Calculated properties

Si3Ge(110) (P-4m2) [diamond structure (100)]/Ge(100) (Fd-3m) heterostructure, lattice match 2 by HSE06 (remark: not checked against measurements) -> VBO (Si3Ge − Ge) -0.60 eV, CBO (Si3Ge − Ge) -0.47 eV
Rb2Se3(010) (Cmc2_1)/Ca2ZnN2(001) (I4/mmm) by r²SCAN+rVV10 -> ideal work of separation (W_sep) 0.46 J m-2, shortest nearest-neighbour distance across the interface 2.98 angstrom, interface dipole potential step ΔV 0.27 eV
junction between Al0.1875In0.8125Sb and InSb0.8125As0.1875, (001) orientation, at the in-plane lattice constant of Al0.1875In0.8125Sb by HSE06+SOC (remark: a layer has next to no gap) -> CBO (InSb0.8125As0.1875 − Al0.1875In0.8125Sb) -0.439 eV, VBO (Al0.1875In0.8125Sb − InSb0.8125As0.1875) -0.023 eV, calculated bandgap of Al0.1875In0.8125Sb 0.423 eV, calculated bandgap of InSb0.8125As0.1875 -0.038 eV
CoSi2(110) (Fm-3m)/GaP(110) (F-43m) stack by r²SCAN+rVV10 with HSE06 band edges (remark: this method failed a lab check: a barrier's change between two metals on one substrate) -> n-type Schottky barrier 1.18 eV, p-type Schottky barrier 1.03 eV